Formula, Space group, System, Method, Remark, Formation energy [eV]
anti-ThCr2Si2-type La2BiO2, -, "neutral bismuth vacancy, 25-atom cell, μi = μi(pure element)", PET-OMAD-S (machine-learned potential), -, 1.0
α-Mg3Sb2, -, "neutral interstitial magnesium, biaxially strained by -1.5% in the (0001) plane, supercell of 45 atoms, magnesium-rich", PBEsol, -, 1.1
sulvanite Cu3NbS4, -, "neutral niobium vacancy, 32-atom cell, μi = μi(pure element)", r2SCAN+rVV10, doubtful: it includes the strain energy of another functional's geometry, 5.9
InGaAlP3, P3m1, "neutral interstitial aluminum, 24-atom cell, μi = μi(pure element)", LDA, doubtful: it includes the strain energy of another functional's geometry, 2.7